Formula; Space group; Case; Method; Remark; Result
amorphous In-Ga-Zn oxide (In:Ga:Zn = 2:1:3); -; Ga atom (bonded to 4 O at 1.82 to 1.87 Å), defect-free, quenched sample 5; LAK on r²SCAN geometries; "such values missed their lab check; a learned potential made the glass"; quadrupole coupling C_Q of ⁷¹Ga -16.7 MHz
monoclinic HfO2; -; technetium on the hafnium site, charge -2, spin 1/2, about C1 symmetry, nucleus: O with 2 Hf at 1.98 to 2.08 Å and 1 Tc at 2.08 Å, 2.08 Å from the atom with the most spin; DD-PBE0 on HSE06 geometries; -; "isotropic ¹⁷O hyperfine coupling a 2.26 MHz; axial ¹⁷O hyperfine coupling b (A∥ = a + 2b) -2.83 MHz; quadrupole coupling eQVzz/h of ¹⁷O -1.59 MHz; net spin on the atom (in its Voronoi cell) 0.024 electrons"
Ge(100)-(2×1), with one H on each dimer atom; -; "Cl atom (in Cl5Si2; bonded to Si; one of 5 alike) of the adsorbed product of the step Ge-H* + Si2Cl6 → Ge-Si(SiCl3)Cl2* + HCl (SiCl3 = trichlorosilyl), coverage 0.78 per nm²"; r²SCAN ΔSCF on r²SCAN+rVV10 geometries; "its lab check passed, but had no case like this; the product may have lower forms"; core-level Cl 2p3/2 binding energy (from the vacuum level of the adsorbate-free surface, calibrated to one measured line) 204.91 eV
TaF adsorbed on Si-terminated TaSi2(10-12) precovered with 3.9 Cl per nm²; -; surface cell area 1.53 nm²; rev-vdW-DF2; -; "net Bader charge on the adsorbate 0.82 e; work function change on adsorption 0.22 eV; highest harmonic wavenumber of the adsorbate 605 cm-1"
polar orthorhombic HfO2 with Sn substituting for 6.25% of the cations; -; Hf30Sn2O64 SQS (one configuration), (001) film, in-plane strain 0% biaxial, single domain, long axis labelled 1, polarization axis labelled 3 with its sense taken from the fluorite parent; DFT-r2SCAN; not checked against measurements; "piezoelectric constant e33 -1.63 C/m²; piezoelectric constant e31 -2.53 C/m²; piezoelectric constant e32 -1.68 C/m²; piezoelectric constant e15 -0.42 C/m²; piezoelectric constant e24 0.52 C/m²"
wurtzite AlN; P63mc; interstitial As, neutral, 1 unpaired electron, averaged over directions; HSE06 (partly with r²SCAN force constants) + T-matrix and Boltzmann transport; "the same calculation in r2SCAN missed its lab check; leaves out scattering by the defect's spin or reorientation; rough, as it's largely extrapolated to long waves"; lattice thermal conductivity at 300 K (1e21 defects/cm³) 29.9 W/(m K)
reaction Zn(iPr-amd)(C2H5)* → Zn(iPr-amd)* + C2H5* on Cu(111); -; iPr-amd: N,N'-diisopropylacetamidinate; harmonic transition-state theory on RPBE//rev-vdW-DF2; the reactant is unbound in this method, so this means little; "log10 of the forward rate constant in s⁻¹ (200 °C) 7.2; log10 of the forward rate constant in s⁻¹ (300 °C) 8.1; log10 of the forward rate constant in s⁻¹ (400 °C) 8.8"
normal spinel MgAl2O4; -; niobium on the aluminum site; DD-RSH-CAM; -; "highest stable charge 2 e; lowest stable charge -1 e"
non-crystalline In–Ga–Zn oxide with [In]:[Ga]:[Zn] = 1:4:1; -; Ga atom (bonded to 4 O at 1.78 to 1.87 Å) (the higher in coupling of 2 such), undefected host, quenched structure no. 5; r²SCAN with semicore states; "such values missed their lab check; a learned potential made the glass"; quadrupole coupling C_Q of ⁷¹Ga -23.4 MHz
restructured form of amorphous InGaZnO4 with OH; -; recoil ejection of H from the surface, outermost H atom with 1 H-O bond to the surface, 6.049 eV recoil along the outward surface normal, 1.16 nm² cell, 0 K, single trajectory; r²SCAN molecular dynamics; a learned potential made the glass; "kinetic energy of the H along the normal (at 1.67 fs) 4.16 eV; kinetic energy of the H along the normal (at 3.85 fs) 1.68 eV; kinetic energy of the H along the normal (at 7.53 fs) 0.49 eV; kinetic energy of the H along the normal (at 15.1 fs) 0.17 eV"
hydroxylated anatase TiO2(001), with 4.7 terminal OH per nm²; -; "C atom (in C12H21O2Ti; bonded to 3 H and C; one of 5 alike) of the adsorbed product of the step O-H* + Ti(C5Me5)(OMe)3 → O-Ti(C5Me5)(OMe)2* + MeOH, coverage 0.78 per nm²"; r²SCAN on r²SCAN+rVV10 geometries; "the real surface's full reconstruction is left out; the product may have lower forms"; "Bader charge of C (ground state) 0.08 e; Bader charge of C (with the core hole, counting its charge) -1.08 e; adsorbate's gain of Bader electrons with the core hole (which overstates the charge transfer) 0.11; range of the initial-state C 1s shifts over the like atoms (highest less lowest) 0.68 eV"
palladium in place of an tungsten atom in amorphous W2C; -; arithmetic mean over sites; DFT-r2SCAN; "not checked against measurements; a learned potential made the glass; only 1 site gave a value; sites were chosen for an easy hop of the host's atom"; "binding energy to a neighbouring W vacancy (positive if they attract) -0.77 eV; barrier to hop into a neighbouring W vacancy 0.83 eV; activation energy of the vacancy hop relative to W's own (barrier difference less binding) 0.58 eV"